Relaxed structures from a DFT study of CH2CH2I adsorbed on Ru(0001) precovered with 2.9 CH2CHCH2 per nm²

They can include metastable forms and reference structures, such as a clean host or a free molecule. Learned potentials proposed many of the starting structures, and made any amorphous part.

A slab (C11H19IRu64), relaxed in rev-vdW-DF2 with the first 32 atoms held:
95
Lattice="10.8425 0 0 -5.4212 9.3898 0 0 0 22.5" pbc="T T F"
Ru 0 1.565 6
Ru 2.711 1.565 6
Ru 5.421 1.565 6
Ru 8.132 1.565 6
Ru -1.355 3.912 6
Ru 1.355 3.912 6
Ru 4.066 3.912 6
Ru 6.777 3.912 6
Ru -2.711 6.26 6
Ru 0 6.26 6
Ru 2.711 6.26 6
Ru 5.421 6.26 6
Ru -4.066 8.607 6
Ru -1.355 8.607 6
Ru 1.355 8.607 6
Ru 4.066 8.607 6
Ru 1.355 0.783 8.138
Ru 4.066 0.783 8.138
Ru 6.777 0.783 8.138
Ru 9.487 0.783 8.138
Ru 0 3.13 8.138
Ru 2.711 3.13 8.138
Ru 5.421 3.13 8.138
Ru 8.132 3.13 8.138
Ru -1.355 5.477 8.138
Ru 1.355 5.477 8.138
Ru 4.066 5.477 8.138
Ru 6.777 5.477 8.138
Ru -2.711 7.825 8.138
Ru 0 7.825 8.138
Ru 2.711 7.825 8.138
Ru 5.421 7.825 8.138
Ru 5.427 1.561 10.237
Ru 8.136 1.56 10.234
Ru 0.014 1.559 10.274
Ru 2.709 1.559 10.273
Ru -1.369 3.922 10.264
Ru 1.36 3.913 10.274
Ru 4.088 3.921 10.265
Ru 6.782 3.92 10.279
Ru -2.696 6.267 10.258
Ru -0.009 6.26 10.268
Ru 2.735 6.259 10.269
Ru 5.418 6.269 10.261
Ru -4.06 8.619 10.282
Ru -1.347 8.608 10.293
Ru 1.362 8.599 10.266
Ru 4.07 8.607 10.293
Ru 1.359 0.798 12.322
Ru 4.068 0.805 12.335
Ru 6.78 0.787 12.281
Ru 9.491 0.807 12.334
Ru 0.016 3.157 12.318
Ru 2.696 3.155 12.32
Ru 1.36 5.504 12.285
Ru 6.782 5.483 12.309
Ru -2.705 7.836 12.332
Ru 5.421 7.837 12.336
Ru 5.431 3.107 12.398
Ru 8.128 3.104 12.405
Ru -1.323 5.409 12.373
Ru 4.037 5.405 12.374
Ru -0.003 7.841 12.375
Ru 2.723 7.84 12.372
C -0.883 4.233 14.225
C 3.584 4.208 14.229
C 4.978 2.077 14.303
C 8.569 2.095 14.323
H 0.009 3.517 14.296
H 2.695 3.492 14.315
H 4.027 1.484 14.389
H 9.512 1.495 14.406
C 1.353 7.162 14.385
C 4.849 3.504 14.469
C 8.696 3.524 14.473
H 1.352 6.049 14.45
C 0.078 7.81 14.537
C 2.632 7.805 14.534
I -4.062 7.057 14.606
H 5.805 1.589 14.825
H 7.737 1.613 14.843
H -0.63 5.044 14.925
H 3.34 5.032 14.918
H -0.754 7.197 14.896
H 3.461 7.19 14.896
H 5.625 4.031 15.033
H 7.92 4.055 15.031
H 0.1 8.807 14.989
H 2.615 8.803 14.987
H 0.745 0.755 15.464
C 1.297 1.436 16.119
H 2.965 0.157 16.375
H 0.816 2.389 16.352
C 2.494 1.115 16.61
H 3.051 1.792 17.26

A slab (C11H19IRu64), relaxed in rev-vdW-DF2 with the first 32 atoms held:
95
Lattice="10.8425 0 0 -5.4212 9.3898 0 0 0 22.5" pbc="T T F"
Ru 0 1.565 6
Ru 2.711 1.565 6
Ru 5.421 1.565 6
Ru 8.132 1.565 6
Ru -1.355 3.912 6
Ru 1.355 3.912 6
Ru 4.066 3.912 6
Ru 6.777 3.912 6
Ru -2.711 6.26 6
Ru 0 6.26 6
Ru 2.711 6.26 6
Ru 5.421 6.26 6
Ru -4.066 8.607 6
Ru -1.355 8.607 6
Ru 1.355 8.607 6
Ru 4.066 8.607 6
Ru 1.355 0.783 8.138
Ru 4.066 0.783 8.138
Ru 6.777 0.783 8.138
Ru 9.487 0.783 8.138
Ru 0 3.13 8.138
Ru 2.711 3.13 8.138
Ru 5.421 3.13 8.138
Ru 8.132 3.13 8.138
Ru -1.355 5.477 8.138
Ru 1.355 5.477 8.138
Ru 4.066 5.477 8.138
Ru 6.777 5.477 8.138
Ru -2.711 7.825 8.138
Ru 0 7.825 8.138
Ru 2.711 7.825 8.138
Ru 5.421 7.825 8.138
Ru 0.003 6.265 10.243
Ru 0.013 1.552 10.268
Ru 2.717 1.556 10.263
Ru 5.425 1.565 10.26
Ru 8.132 1.577 10.267
Ru -1.371 3.917 10.27
Ru 1.361 3.905 10.279
Ru 4.072 3.901 10.271
Ru 6.776 3.9 10.273
Ru -2.706 6.257 10.272
Ru 2.715 6.257 10.284
Ru 5.409 6.255 10.264
Ru -4.059 8.608 10.276
Ru -1.348 8.609 10.276
Ru 1.362 8.604 10.266
Ru 4.057 8.611 10.256
Ru 1.354 0.777 12.312
Ru 4.063 0.765 12.32
Ru 9.507 0.754 12.305
Ru -0.021 3.082 12.315
Ru 1.339 5.491 12.316
Ru 4.041 5.475 12.312
Ru 6.771 5.487 12.31
Ru -0.016 7.835 12.302
Ru 5.423 7.83 12.31
Ru -2.702 7.852 12.337
Ru 6.765 0.776 12.361
Ru 2.692 3.121 12.385
Ru 8.204 3.127 12.377
Ru 5.426 3.169 12.375
Ru -1.335 5.498 12.409
Ru 2.704 7.806 12.388
C -1.353 3.307 14.225
H -0.286 2.907 14.306
C 4.029 2.586 14.44
H 0.71 5.188 14.432
C -0.308 5.639 14.356
C 2.723 9.135 14.379
H 9.125 0.267 14.477
C 6.952 0.56 14.496
C 5.16 3.476 14.5
C -1.427 4.746 14.481
H 4.219 1.504 14.574
C 2.671 3.032 14.552
I -4.13 7.192 14.607
C 2.746 7.715 14.562
H 4.91 4.506 14.796
H 6.086 0.044 14.935
H 7.114 1.548 14.935
H 1.944 2.288 14.892
H 8.915 2.656 14.899
H -0.381 6.609 14.86
H 3.682 7.265 14.902
H 6.069 3.12 14.991
H 2.527 4.027 14.991
H -2.307 5.107 15.018
H 1.849 7.265 14.999
H 1.253 0.657 16.648
C 0.349 1.194 16.947
H 4.524 8.869 17.006
C 10.036 0.559 17.14
H 0.442 2.274 17.082
H 9.131 1.091 17.441

A slab (C11H19IRu64), relaxed in rev-vdW-DF2 with the first 32 atoms held:
95
Lattice="10.8425 0 0 -5.4212 9.3898 0 0 0 22.5" pbc="T T F"
Ru 0 1.565 6
Ru 2.711 1.565 6
Ru 5.421 1.565 6
Ru 8.132 1.565 6
Ru -1.355 3.912 6
Ru 1.355 3.912 6
Ru 4.066 3.912 6
Ru 6.777 3.912 6
Ru -2.711 6.26 6
Ru 0 6.26 6
Ru 2.711 6.26 6
Ru 5.421 6.26 6
Ru -4.066 8.607 6
Ru -1.355 8.607 6
Ru 1.355 8.607 6
Ru 4.066 8.607 6
Ru 1.355 0.783 8.138
Ru 4.066 0.783 8.138
Ru 6.777 0.783 8.138
Ru 9.487 0.783 8.138
Ru 0 3.13 8.138
Ru 2.711 3.13 8.138
Ru 5.421 3.13 8.138
Ru 8.132 3.13 8.138
Ru -1.355 5.477 8.138
Ru 1.355 5.477 8.138
Ru 4.066 5.477 8.138
Ru 6.777 5.477 8.138
Ru -2.711 7.825 8.138
Ru 0 7.825 8.138
Ru 2.711 7.825 8.138
Ru 5.421 7.825 8.138
Ru 1.359 3.914 10.249
Ru -2.712 6.252 10.249
Ru 5.427 6.254 10.249
Ru 0.007 1.569 10.268
Ru 2.72 1.569 10.263
Ru 5.424 1.568 10.285
Ru 8.141 1.564 10.274
Ru -1.344 3.914 10.278
Ru 4.065 3.905 10.291
Ru 6.784 3.921 10.286
Ru -0.007 6.262 10.26
Ru 2.728 6.262 10.262
Ru -4.069 8.603 10.271
Ru -1.342 8.609 10.265
Ru 1.37 8.605 10.282
Ru 4.067 8.601 10.264
Ru 1.344 0.79 12.295
Ru 4.056 0.764 12.322
Ru 6.787 0.791 12.326
Ru 9.502 0.793 12.304
Ru 5.427 3.155 12.341
Ru 8.137 3.156 12.334
Ru 1.363 5.468 12.297
Ru 4.098 5.486 12.322
Ru 6.776 5.493 12.309
Ru 0.022 7.78 12.318
Ru 0.002 3.126 12.375
Ru 2.715 3.13 12.379
Ru -1.343 5.561 12.364
Ru 2.693 7.817 12.39
Ru -2.723 7.873 12.382
Ru 5.412 7.854 12.367
C -0.964 6.728 14.239
H -0.114 7.477 14.334
C -2.42 8.809 14.346
C 1.352 3.76 14.406
C 3.96 7.201 14.402
H 3.922 0.038 14.475
C 0.094 3.076 14.544
C 2.65 3.154 14.548
H 1.322 4.869 14.483
H 4.088 6.101 14.511
C -2.252 7.384 14.476
C 5.159 7.998 14.502
I 6.794 2.324 14.604
C 2.634 7.719 14.557
H -3.297 9.26 14.821
H -0.754 3.656 14.922
H 3.452 3.796 14.925
H -0.704 5.893 14.908
H 1.88 7.014 14.92
H 4.993 9.019 14.878
H 0.144 2.064 14.963
H 2.667 2.15 14.986
H -3.019 6.802 14.995
H 6.013 7.511 14.977
H 2.541 8.721 14.989
H 5.915 5.286 15.852
C 5.835 5.218 16.941
H 4.35 6.717 17.151
H 6.477 4.48 17.425
C 4.993 5.981 17.636
H 4.913 5.899 18.721

A slab (C11H19IRu64), relaxed in rev-vdW-DF2 with the first 32 atoms held:
95
Lattice="10.8425 0 0 -5.4212 9.3898 0 0 0 22.5" pbc="T T F"
Ru 0 1.565 6
Ru 2.711 1.565 6
Ru 5.421 1.565 6
Ru 8.132 1.565 6
Ru -1.355 3.912 6
Ru 1.355 3.912 6
Ru 4.066 3.912 6
Ru 6.777 3.912 6
Ru -2.711 6.26 6
Ru 0 6.26 6
Ru 2.711 6.26 6
Ru 5.421 6.26 6
Ru -4.066 8.607 6
Ru -1.355 8.607 6
Ru 1.355 8.607 6
Ru 4.066 8.607 6
Ru 1.355 0.783 8.138
Ru 4.066 0.783 8.138
Ru 6.777 0.783 8.138
Ru 9.487 0.783 8.138
Ru 0 3.13 8.138
Ru 2.711 3.13 8.138
Ru 5.421 3.13 8.138
Ru 8.132 3.13 8.138
Ru -1.355 5.477 8.138
Ru 1.355 5.477 8.138
Ru 4.066 5.477 8.138
Ru 6.777 5.477 8.138
Ru -2.711 7.825 8.138
Ru 0 7.825 8.138
Ru 2.711 7.825 8.138
Ru 5.421 7.825 8.138
Ru -1.344 3.913 10.239
Ru 6.77 3.898 10.235
Ru 0.015 1.558 10.276
Ru 2.718 1.556 10.294
Ru 5.432 1.563 10.265
Ru 8.14 1.572 10.262
Ru 1.376 3.901 10.262
Ru 4.068 3.905 10.279
Ru -2.703 6.243 10.264
Ru 0.005 6.247 10.27
Ru 2.716 6.245 10.269
Ru 5.417 6.251 10.285
Ru -4.063 8.621 10.271
Ru -1.33 8.602 10.265
Ru 1.35 8.589 10.262
Ru 4.078 8.602 10.266
Ru 4.076 0.748 12.346
Ru 9.505 0.767 12.292
Ru -0.015 3.141 12.294
Ru 2.738 3.127 12.321
Ru 5.41 3.108 12.332
Ru 6.762 5.442 12.325
Ru -1.35 5.482 12.331
Ru -2.717 7.829 12.31
Ru 2.72 7.841 12.306
Ru -0.051 7.856 12.346
Ru 5.437 7.852 12.345
Ru 6.798 0.742 12.383
Ru 1.323 0.841 12.396
Ru 8.151 3.142 12.421
Ru 1.343 5.485 12.382
Ru 4.071 5.507 12.391
C 6.82 3.808 14.142
C -1.539 3.939 14.2
C 2.289 9.2 14.223
H 2.376 8.079 14.315
C -0.252 8.946 14.255
C 2.684 4.844 14.41
H 6.738 4.903 14.371
H -1.55 5.051 14.396
H 4.266 0.19 14.464
C 6.394 0.355 14.457
C 0.915 1.212 14.542
C 8.091 3.212 14.512
H 5.907 3.285 14.511
H 2.726 3.737 14.507
C 1.397 5.467 14.547
C 3.937 5.531 14.548
H -0.621 3.484 14.603
H 8.559 0.295 14.726
H -0.178 1.208 14.706
H 1.275 2.243 14.719
I -3.937 7.569 14.68
H -0.393 8.025 14.855
H 0.608 4.838 14.959
H 4.749 4.949 14.989
H 1.399 6.466 14.996
H 3.879 6.546 14.958
H 6.317 1.262 15.068
H 8.14 2.302 15.111
C 1.566 0.32 15.529
H 2.645 0.464 15.661
H 1.058 0.179 16.494

A slab (C11H19IRu64), relaxed in rev-vdW-DF2 with the first 32 atoms held:
95
Lattice="10.8425 0 0 -5.4212 9.3898 0 0 0 22.5" pbc="T T F"
Ru 0 1.565 6
Ru 2.711 1.565 6
Ru 5.421 1.565 6
Ru 8.132 1.565 6
Ru -1.355 3.912 6
Ru 1.355 3.912 6
Ru 4.066 3.912 6
Ru 6.777 3.912 6
Ru -2.711 6.26 6
Ru 0 6.26 6
Ru 2.711 6.26 6
Ru 5.421 6.26 6
Ru -4.066 8.607 6
Ru -1.355 8.607 6
Ru 1.355 8.607 6
Ru 4.066 8.607 6
Ru 1.355 0.783 8.138
Ru 4.066 0.783 8.138
Ru 6.777 0.783 8.138
Ru 9.487 0.783 8.138
Ru 0 3.13 8.138
Ru 2.711 3.13 8.138
Ru 5.421 3.13 8.138
Ru 8.132 3.13 8.138
Ru -1.355 5.477 8.138
Ru 1.355 5.477 8.138
Ru 4.066 5.477 8.138
Ru 6.777 5.477 8.138
Ru -2.711 7.825 8.138
Ru 0 7.825 8.138
Ru 2.711 7.825 8.138
Ru 5.421 7.825 8.138
Ru 6.781 3.908 10.234
Ru 1.359 8.598 10.237
Ru 5.42 1.545 10.27
Ru 0.005 1.56 10.277
Ru 2.724 1.572 10.269
Ru 8.13 1.557 10.273
Ru -1.354 3.906 10.259
Ru 1.357 3.915 10.261
Ru 4.062 3.917 10.26
Ru 2.713 6.238 10.28
Ru -2.707 6.253 10.29
Ru -0.001 6.255 10.27
Ru 5.431 6.254 10.283
Ru -4.054 8.617 10.265
Ru -1.344 8.608 10.266
Ru 4.074 8.607 10.269
Ru 1.37 0.824 12.341
Ru 4.073 0.798 12.312
Ru 0.004 3.126 12.315
Ru 2.72 3.119 12.307
Ru 5.397 3.099 12.314
Ru 8.117 3.139 12.307
Ru -2.7 7.843 12.333
Ru 2.709 7.817 12.313
Ru 0.001 7.851 12.314
Ru 5.443 7.851 12.328
Ru 6.776 0.749 12.407
Ru 9.458 0.828 12.356
Ru 6.759 5.448 12.392
Ru -1.353 5.491 12.378
Ru 1.375 5.451 12.374
Ru 4.088 5.499 12.371
C 6.508 3.975 14.096
H 5.665 3.197 14.229
C 1.619 8.771 14.153
H 2.46 7.997 14.257
H -0.11 3.592 14.418
C 0.003 4.706 14.359
C 7.481 0.721 14.48
C 8.926 1.013 14.468
C 1.342 5.198 14.518
C 6.078 5.299 14.48
C -1.194 5.482 14.537
C 4.637 5.584 14.487
H 7.421 3.563 14.566
H 0.707 8.384 14.639
I -3.954 8.739 14.603
H 2.077 4.445 14.82
H 9.549 0.225 14.921
H 9.176 1.982 14.923
H 4.034 4.766 14.909
H -2.053 4.96 14.964
H 1.459 6.151 15.048
H -1.055 6.486 14.958
H 4.378 6.543 14.955
H 6.801 1.355 15.061
H 6.761 5.92 15.07
H 3.218 2.235 15.68
H 4.322 0.76 15.858
C 4.113 1.798 16.131
C 4.9 2.483 16.96
H 4.688 3.521 17.226
H 5.791 2.037 17.407
